At the r²SCANh level, Al3Ga12BP16 (space group I-43m, No. 217) shows a calculated Eg of 2.27 eV.
At the HSE06 level, MgCs2Br4 (space group I4/mmm, No. 139) shows a calculated Eg of 5.00 eV.